compound; case; functional; remark; result
diffusion of the pair of substitutional Si and a vacancy on Al sites along the coincidence interface of Al3Sc(111) with O-terminated α-quartz SiO2(0001); matched at 3:4 surface cells, rotated by 30°, SiO2 strained by 1.7% and 1.7%; RPBE; "the same calculation in r2SCAN missed its lab check; an idealized interface; a lower structure may exist"; "[10-1] migration barrier 2.13 eV; [-12-1] migration barrier 2.13 eV; minimum migration barrier over directions, relative to the bulk value 1.14 eV; migration barrier in the easiest direction minus the bulk's, plus the segregation energy -0.99 eV"
diffusion of the pair of substitutional Si and a vacancy on Al sites in bulk θ-CuAl2; -; RPBE; the same calculation in r2SCAN missed its lab check; migration energy 0.70 eV